Formula & Case & Method & Remark & Binding energy Eb of the iron 2p3/2 level with respect to the vacuum level of the surface without adsorbates (calibrated to one measured line) [eV] \\
\hline
(101) surface of α-cristobalite SiO2 with a single-silanol density of 4.9 nm⁻² & Fe atom (in CHFeO2; bonded to 2 O, and to 2 O of the surface) of the adsorbed product of the step O-Fe(C5H5)* + HCOOH → O-Fe(O2CH)* + CpH (earlier: FeCp2 binds at O-H and loses Cp as CpH), coverage 0.61 × 10¹⁴ cm⁻² & HSE06 ΔSCF on r²SCAN+rVV10 geometries & its lab check passed, but had no case like this; its calibration, in a metal, may not carry over; the product may have lower forms; less sure, as electrons probably drifted into a level that the hole pulls down; about the mean of a spin-split line; functionals disagree widely; less sure for a transition metal in a compound & 716.91 \\